First-principles data

an As vacancy with added H near the interface of pseudomorphic In0.5Ga0.5As on InP(001), 0.8 Å into the In0.5Ga0.5As from interface 1
functional: r2SCAN
remark: one site in one model; this method missed its lab check
gallium-hydrogen bond length, charge state 0: 1.570 Å
harmonic Ga-H stretching-mode wavenumber (q = 0): 1837 cm-1
anharmonic ν(Ga-H), q = 0: 1759 cm-1
harmonic Ga-D stretch wavenumber at charge state 0: 1309 cm-1
anharmonic Ga-D stretch wavenumber at charge state 0: 1269 cm-1